Computed values

r2SCAN+rVV10 predicts that Na2Cr2VTe6 in C2/m has a nearest-neighbour bond length d(Cr–Te) of 2.74 Å, a nearest-neighbour bond length d(V–Te) of 2.75 Å and a nearest-neighbour bond length d(Na–Te) of 3.17 Å.

r2SCAN gives Ba2Mg3Sn4 in C2/m a nearest-neighbour bond length d(Mg–Sn) of 2.90 Å, a NN Sn–Sn separation of 2.90 Å and a nearest-neighbour bond length d(Ba–Sn) of 3.58 Å.

r2SCAN predicts that HoCuS2 in Pnma, No. 62 has a nearest-neighbour bond length d(Cu–S) of 2.29 Å and a nearest-neighbour bond length d(Ho–S) of 2.64 Å.

r2SCAN predicts that Tb4IrIn in F-43m, No. 216 has a nearest-neighbour bond length d(Tb–Ir) of 2.81 Å, a NN In–In separation of 3.19 Å and a nearest-neighbour bond length d(Tb–In) of 3.25 Å.

r2SCAN+rVV10 gives BaSr3Pd in Cmmm, No. 65 a nearest-neighbour bond length d(Sr–Pd) of 3.00 Å and a nearest-neighbour bond length d(Ba–Pd) of 3.04 Å.

r2SCAN predicts that barium zirconium borate in R-3, No. 148 has a nearest-neighbour bond length d(B–O) of 1.37 Å, a nearest-neighbour bond length d(Zr–O) of 2.09 Å and a nearest-neighbour bond length d(Ba–O) of 2.80 Å.

r2SCAN predicts that Sc2MgRh4Ga in R-3m, No. 166 has a nearest-neighbour bond length d(Sc–Rh) of 2.64 Å, a nearest-neighbour bond length d(Rh–Ga) of 2.65 Å and a nearest-neighbour bond length d(Mg–Rh) of 2.72 Å.

r2SCAN predicts that AgAu5 in Cmmm, No. 65 has a nearest-neighbour bond length d(Ag–Au) of 2.90 Å and a NN Au–Au separation of 2.90 Å.

r2SCAN+rVV10 gives K2AgI4 in P2_1/m, No. 11 a nearest-neighbour bond length d(Ag–I) of 2.75 Å and a nearest-neighbour bond length d(K–I) of 3.49 Å.

r2SCAN gives CsReO2Cl4 in P2_1/c, No. 14 a nearest-neighbour bond length d(Re–O) of 1.69 Å, a nearest-neighbour bond length d(Re–Cl) of 2.31 Å and a nearest-neighbour bond length d(Cs–Cl) of 3.52 Å.

r2SCAN+rVV10 gives (ClO2)RuF6 in P2/c, No. 13 a nearest-neighbour bond length d(Cl–O) of 1.41 Å and a nearest-neighbour bond length d(Ru–F) of 1.84 Å.

r2SCAN gives LaGa2Al in C2/m, No. 12 a NN Ga–Ga separation of 2.49 Å, a nearest-neighbour bond length d(Ga–Al) of 2.58 Å and a nearest-neighbour bond length d(La–Ga) of 3.14 Å.

r2SCAN predicts that La12Ni6Sn in Im-3 has a NN Ni–Ni separation of 2.56 Å, a nearest-neighbour bond length d(La–Ni) of 2.76 Å and a nearest-neighbour bond length d(La–Sn) of 3.69 Å.

r2SCAN predicts that Mn2Zn3Ga in C2/m, No. 12 has a NN Zn–Zn separation of 2.42 Å, a nearest-neighbour bond length d(Zn–Ga) of 2.47 Å and a NN Mn–Mn separation of 2.76 Å.

r2SCAN+rVV10 predicts that Hg6As2ICl2 in P-1, No. 2 has a NN As–As separation of 2.47 Å, a nearest-neighbour bond length d(Hg–Cl) of 2.48 Å, a nearest-neighbour bond length d(Hg–As) of 2.52 Å and a nearest-neighbour bond length d(Hg–I) of 3.20 Å.

r2SCAN predicts that Ag5Au in Amm2, No. 38 has a NN Ag–Ag separation of 2.89 Å and a NN Au–Au separation of 2.90 Å.

r2SCAN+rVV10 gives SrYAgTe3 in P2_1/m, No. 11 a nearest-neighbour bond length d(Ag–Te) of 2.83 Å, a nearest-neighbour bond length d(Y–Te) of 3.05 Å and a nearest-neighbour bond length d(Sr–Te) of 3.33 Å.

r2SCAN gives Ti2CoNi in Amm2 a nearest-neighbour bond length d(Ti–Co) of 2.47 Å and a nearest-neighbour bond length d(Ti–Ni) of 2.50 Å.

r2SCAN predicts that Na2IrAgH6 in P-3m1, No. 164 has a nearest-neighbour bond length d(Ir–H) of 1.67 Å, a nearest-neighbour bond length d(Ag–H) of 2.23 Å and a nearest-neighbour bond length d(Na–H) of 2.40 Å.

r2SCAN gives ScCo4Sb2 in P4_2/mnm, No. 136 a NN Co–Co separation of 2.38 Å, a nearest-neighbour bond length d(Co–Sb) of 2.54 Å and a nearest-neighbour bond length d(Sc–Sb) of 2.98 Å.

r2SCAN+rVV10 gives Cs2Br3Cl6 in C2/c a nearest-neighbour bond length d(Br–Cl) of 2.34 Å and a nearest-neighbour bond length d(Cs–Cl) of 3.41 Å.

r2SCAN gives MgAg5 in P-62m, No. 189 a NN Ag–Ag separation of 2.91 Å and a nearest-neighbour bond length d(Mg–Ag) of 2.91 Å.

r2SCAN+rVV10 gives meyerhofferite (CaB3O3(OH)5·H2O) a nearest-neighbour bond length d(H–O) of 0.97 Å, a nearest-neighbour bond length d(B–O) of 1.36 Å and a nearest-neighbour bond length d(Ca–O) of 2.37 Å.

r2SCAN predicts that ScHfZn3 in Cmcm, No. 63 has a NN Zn–Zn separation of 2.45 Å, a nearest-neighbour bond length d(Hf–Zn) of 2.86 Å and a nearest-neighbour bond length d(Sc–Zn) of 2.91 Å.